- gaseous NH2Cl⁻, doublet, in loosely held pieces, anion of: chloroamine: ωB97X-D3(BJ) Hirshfeld charge on the N atom -0.31 e, least positive Hirshfeld charge on one H atom 0.07 e, most positive Hirshfeld charge on one H atom 0.09 e, Hirshfeld charge on the Cl atom -0.85 e, Hirshfeld spin population on the N atom 0.91, Hirshfeld spin population on each H atom 0.05
- interstitial O near the interface of amorphous HfO2 on amorphous InGaZnO4, 1.4 Å into the amorphous InGaZnO4 from interface 1, bonded to 1 O at charge +2, bonded to 1 Ga + 3 Zn at charge -2: DFT-HSE06 (remark: one site in one model; a metastable level; the glass itself may hold the carrier; includes a wider rearrangement of the stack; the defect moves or rebonds away from this site; not converged with the cell's size; this method missed its lab check) transition level above valence band of amorphous InGaZnO4 (+2/+1) 1.86 eV, transition level below conduction band of amorphous InGaZnO4 (+2/+1) 0.76 eV, transition level above valence band of amorphous HfO2 (+2/+1) 1.60 eV, transition level below conduction band of amorphous HfO2 (+2/+1) 3.95 eV
- 2L HfSe2 (parallel, AbC AbC), bottom-up stacking notation, uppercase anions: HSE06 on r2SCAN+rVV10 geometries (remark: not checked against measurements) calculated band gap 1.22 eV
- clean W(110), reaction Ta(NMe2)5 → Ta(NMe2)4* + NMe2* (Ta(NMe2)5 = pentakis(dimethylamido)tantalum) at a full inhibitor layer of bis(dimethylamino)dimethylsilane (bound by SiMe2(NMe2)2 → SiC4H12N* + C2H6N*; 1.3 per nm²), less one molecule per cell,, in-plane cell area 1.48 nm²: r2SCAN+rVV10 Bader charge of the reacting W atom at the transition state 0.29 e, Bader charge of the reacting Ta atom at the transition state 2.22 e, Bader charge of the reacting N atom at the transition state -1.19 e